Calculated properties

We ran harmonic free energies on rev-vdW-DF2 on Cl-covered HfN(100) surface with Hf/N termination (atomic Cl adlayer) (slab cell with a surface area of 1.03 nm²) (remark: not checked against measurements; rough, and ignores reactions) and found that its equilibrium coverage (200 °C, under 10 Pa of Cl2) is 9.7 per nm², its equilibrium coverage (300 °C, under 10 Pa of Cl2) is 9.7 per nm² and its equilibrium coverage (400 °C, under 10 Pa of Cl2) is 8.8 per nm².
We ran ωB97M-V//ωB97X-D3(BJ) on gaseous Ta(NMe2)2⁺ (singlet, cation of: bis(dimethylamido)tantalum) (remark: a ground state's spin is unsure; spin-contaminated) and found that its electronic energy of the triplet relative to the singlet is 0.10 eV.